We ran r2SCAN with HSE06 band edges on substitutional N on the Ge site (NGe) in zinc blende GeSi (F-43m) (atoms exchanged with reservoirs of the pure elements) (remark: not checked against measurements) and found that its defect formation enthalpy with the Fermi energy at midgap is 1.69 eV and its ground-state defect charge for E_F − E_V = E_g/2 is 0.00 e. We ran r²SCAN on W solute at the Σ9(221)[1-10] STGB in fcc Cu (Cu substitutional site, 1.6 Å off the boundary plane, 1 solute/0.77 nm²) (remark: this method missed its lab check) and found that its segregation energy relative to a substitutional site in bulk Cu (negative = favorable segregation) is -0.13 eV. When an O atom (bonded to 3 In and 1 Zn at 2.00 to 2.19 Å) in In-Ga-Zn oxide (amorphous, 5:1:3 metal atomic ratio) (sample 1, generated by quenching, no defect introduced) is calculated with r2SCAN with semicore states (remark: such values missed their lab check; a learned potential made the glass), the ¹⁷O quadrupolar coupling constant C_Q is -0.90 MHz. When substitutional Si on the Zn site (SiZn) in rhombohedral ZnInGaO4 (R3m) (ordered approximant, +2 charged defect, excl. free-carrier scattering, directional avg.) is calculated with HSE06 (partly with r2SCAN force constants) + T-matrix and Boltzmann transport (remark: the same calculation in r2SCAN missed its lab check on dopants that give free carriers; the defect's scattering is probably a little low; the real, disordered material conducts heat much less well), the k_L (300 K, defect conc. 1e17 cm⁻³) is 25.4 W/(m·K), the κ_ph (T = 300 K, n_def = 1 × 10¹⁸ cm⁻³) is 25.1 W/(m·K), the κ_ph (T = 300 K, n_def = 1 × 10¹⁹ cm⁻³) is 23.5 W/(m·K), the phonon thermal conductivity at 300 K and a defect density of 1 × 10²⁰ cm⁻³ is 17.5 W/(m·K) and the lattice part of the thermal conductivity at 300 K with 1 × 10²¹ defects per cm³ is 9.41 W/(m·K). When a C atom (in a molecule with no bond to the surface; bonded to 2 H and 2 C) of intact adsorbed Si(nPr)Cl3 on amorphous SiO2 with 4.1 OH per nm² (coverage 0.69 per nm²) is calculated with HSE06 ΔSCF on r2SCAN+rVV10 geometries (remark: not checked against measurements; one small patch, and a learned potential made the glass; the surface is metastable, as it has a lower form), the core-level C 1s binding-energy shift (relative to C bonded to 2 H and 2 C in gaseous Si(nPr)Cl3) is -0.84 eV. We ran ωB97M-V//ωB97X-D3(BJ) on gaseous RhH(CO)2 (name: dicarbonylhydridorhodium) and found that its Rh 4d character of the vertically ionized orbital is 79 %, its Rh 5s character of the vertically ionized orbital is 14 % and its r.m.s. radius of the orbital that loses an electron on vertical ionisation is 1.2 angstrom. We ran r²SCAN on an O atom (bonded to 3 Ga at 1.88 to 2.08 Å) in amorphous indium-gallium oxide (1:1 In:Ga) (sample 1, generated by quenching, no defect introduced) (remark: such values missed their lab check; a learned potential made the glass) and found that its ¹⁷O quadrupolar coupling constant C_Q is 6.27 MHz and its EFG asymmetry parameter η is 0.33. When gaseous Rh(OH)2⁺ (singlet, cation of: dihydroxorhodium) is calculated with r2SCAN-D4//ωB97X-D3(BJ) (remark: a ground state's spin is unsure), the singlet–triplet electronic energy gap (E_T − E_S) is 0.04 eV and the E_elec(quintet) − E_elec(singlet) is 0.08 eV. We ran B3LYP-D4/C-PCM on the second intermediate in the aqueous cleavage of the Al-O bond of [Al(OH)3-OSi(OH)3]⁻ (a cluster model of a silicate of Al) by HF2⁻ (3 further explicit waters, etchant at 1 mol/L, a path on which the metal first binds the new group; at this point: with the bond whole and a new group other than water on the metal) (remark: continuum solvation is poor at so high a charge) and found that its Al–O(leaving group) distance is 1.795 angstrom. When gaseous GaH3(C2H4) is calculated with PBE0-D3(BJ), the R(Ga-H), central atom-ligand is 1.558 angstrom, the R(Ga-C), central atom-ligand is 2.576 angstrom, the IAO net atomic charge on the central gallium atom is 0.33 e and the Q_Bader of the central Ga is 1.14 e. When Co migration by the vacancy mechanism in TaN (P-6m2) (on Ta's site, paired with a vacancy of Ta) is calculated with optB86b-vdW on r2SCAN geometries (remark: not checked against measurements), the binding energy of the solute–vacancy pair (positive values mean binding) is 0.45 eV. When a short-circuited Pt(111)/wurtzite Al0.67Sc0.33N(0001)/Pt(111) capacitor (8 cation planes thick, ordered alloy with zigzag chains of the rarer cation, fcc Pt strained to fit the film, abrupt single-domain model, with 1/3 N removed and 1/3 O added for each outermost cation at its top interface, polarized toward the top interface, planes counted from the interface that the polarization points away from) is calculated with r2SCAN+rVV10 (remark: not checked against measurements), the polar cation–anion off-centring along the film normal in cation layer 7 is 0.49 angstrom. When TiP-type HfAs (P63/mmc) (r2SCAN structure) is calculated with r2SCAN with spin–orbit coupling + Boltzmann transport with a constant mean free path (remark: not checked against measurements), the three-axis-averaged transverse orbital Δρ/ρ(0) at Bℓ = 100 T nm (ℓ the mean free path) is 3.6 %, the three-axis-averaged transverse orbital Δρ/ρ(0) at Bℓ = 1000 T nm (ℓ the mean free path) is 110 %, the longitudinal orbital magnetoresistance Δρ/ρ at Bℓ = 100 T nm, averaged over three axes is 1.7 % and the longitudinal orbital magnetoresistance Δρ/ρ at Bℓ = 1000 T nm, averaged over three axes is 28 %. When C2/m β-Ga2O3 as a free-standing (001) film of 6 cation layers (indices referred to a 12.2 × 3.0 × 5.8 Å cell, in-plane lattice parameters optimized, as-cut areas used, clean surfaces) is calculated with r2SCAN+rVV10 (remark: not checked against measurements), the mean cation q_Bader (cation layer 1 from the surface, two-face average) is 1.90 e, the mean cation q_Bader (cation layer 2 from the surface, two-face average) is 1.95 e and the mean cation q_Bader (cation layer 3 from the surface, two-face average) is 1.96 e. When the O vacancy (VO) in tetragonal HfSiO4 (I41/amd) (N↑ − N↓ equivalent to 1 μB at q = +1 and 0 μB at q = 0) is calculated with DD-r2SCAN (remark: one charge is never the lowest (negative U)), the ΔQ in the one-dimensional configuration coordinate diagram (+1/0) is 3.28 amu^½ Å and the maximum ionic displacement between the +1 and 0 charge states is 0.25 angstrom. We ran r2SCAN-D4//ωB97X-D3(BJ) on the gas-phase dissociation Si(vinyl) → Si + C2H3 (remark: not checked against measurements) and found that its BDE at 0 K is 3.37 eV. When the reaction Ru(PhEt)(chd)(g) + 8 NH3(g) → Ru(s) + C6H6(g) + 8 HCN(g) + 14 H2(g) (PhEt: ethylbenzene, chd: 1,3-cyclohexadiene) is calculated with r2SCAN+rVV10//rev-vdW-DF2 (remark: this method missed its lab check, putting depositions too far uphill), the reaction energy (electronic) is 19.28 eV, the Gibbs free energy of reaction at 200 °C and 1 bar partial pressure of each gas is 6.97 eV, the Gibbs free energy of reaction at 300 °C and 1 bar partial pressure of each gas is 5.08 eV and the Gibbs free energy of reaction at 400 °C and 1 bar partial pressure of each gas is 3.16 eV. When In and Gd co-doped wurtzite AlN (4.17% and 4.17% of cation sites, respectively) (σ = 0, single SQS configuration, Al44In2Gd2N48) is calculated with GGA-PBEsol (remark: not checked against measurements), the lattice parameter a is 3.161 angstrom and the c lattice parameter is 5.045 angstrom. When migration of the W_Al–V_Al pair in cubic Al (Fm-3m) (path: the lowest for long-range travel) is calculated with GGA-PBEsol (remark: this method missed its lab check), the diffusion barrier at -1.5% volume change under isotropic (hydrostatic) strain is 2.563 eV, the diffusion barrier at +1.5% volume change under isotropic (hydrostatic) strain is 2.514 eV, the migration energy at -2% biaxial strain in the (111) plane for the most favorable orientation is 2.493 eV, the migration energy at +2% biaxial strain in the (111) plane for the most favorable orientation is 2.431 eV, the activation energy for migration in the most favorable orientation, uniaxially stressed along [100] to -1% strain is 2.514 eV and the activation energy for migration in the most favorable orientation, uniaxially stressed along [100] to +1% strain is 2.459 eV. We ran scalar-relativistic PBE0 on the sulfur–mercury neutral-atom pair in isolation (collision: head-on, energy: CM frame, electronic state: lowest found) (remark: not checked against measurements) and found that its r_min(E = 1000 eV) is 0.604 angstrom and its r_min(E = 3000 eV) is 0.4231 angstrom. We ran HSE06 on O vacancy near the amorphous Al2O3/amorphous In3GaZn2O8 interface (d = 2.1 Å from interface 2 into a-Al2O3, local coordination 2 × Al) (remark: one site in one model; one charge is only metastable; not converged with the cell's size; a lower structure may be missing; this method missed its lab check; includes rebonding) and found that its ΔQ = (Σ m_i ΔR_i²)^½ between charge states +2 and 0 is 20.0 amu^½ Å. We ran DD-r2SCAN on the H interstitial neighboring the N vacancy (H_i–V_N) in wurtzite GaN (N↑ − N↓ equivalent to 1 μB at q = +1 and 0 μB at q = 0) (remark: one charge is never the lowest (negative U); such barriers missed their lab check, and real ones can be far lower) and found that its Marcus barrier for electron capture in charge state +1 is 0.01 eV, its classical thermal barrier for hole capture from the 1D configuration-coordinate model, starting charge state 0 is 0.60 eV and its Marcus activation energy for hole capture by the defect in charge state 0 is 0.35 eV. When the reaction Mo(CO)6* → Mo(CO)5* + CO* on Mo(110) precovered with 11.4 O per nm² (1.75 nm² cell) is calculated with optB88-vdW//rev-vdW-DF2 (remark: the same calculation in rev-vdW-DF2 missed its lab check on clean surfaces' barriers; the layer has a lower arrangement that the search missed; the layer rearranges into a higher form than its reference, and a lower one may exist), the E_TS − E(gas-phase reactant) is -0.49 eV and the TS energy shift, covered minus clean surface, gas-referenced is 3.88 eV. We ran LAK + Boltzmann transport on atomically smooth, adsorbate-free ScAl(110) with the CsCl structure (128 Å² surface supercell) (remark: the same calculation in r2SCAN missed its lab check on pure metals; the bare face reconstructs in this cell) and found that its 1 - p (0 for a specular surface) is 0.039, its excess resistivity × film thickness per surface, thick-film limit, mean over current directions is 1.50 μΩ cm nm, its (ρ − ρ_bulk)·d per surface of a thick film, current parallel to [001] is 0.57 μΩ cm nm, its (ρ − ρ_bulk)·d per surface of a thick film, current parallel to [1-10] is 2.41 μΩ cm nm, its unrelaxed 1 − p, with p the Fuchs specularity parameter (0 for specular reflection) is 0.029 and its (ρ − ρ_bulk)·d per surface of a thick film in the fully diffuse limit is 38.45 μΩ cm nm.